Computed values

compound; symmetry; case; functional; remark; result
Hf3AuN; Pm-3m, No. 221; -; PET-OMat-S (machine-learned potential); -; mean atomic volume 17.1 Å³/atom
MgSn2O3; P3m1, No. 156; -; DFT (r2SCAN); doubtful; c 22.82 Å
Sr4PdCuZn2; P-6m2, No. 187; -; r2SCAN+D3(BJ); -; "electronic DOS in a window of about ±0.2 eV centered on the Fermi energy 0.729 states/eV per atom; Voigt–Reuss–Hill shear modulus 9.56 GPa; E_Hill 25.48 GPa; C11 53.74 GPa; C12 29.57 GPa; C13 13.11 GPa"
GaSCl; Amm2, No. 38; +1.5% biaxial strain in the (001) plane; rev-vdW-DF2; -; mean atomic volume 26.7 Å³/atom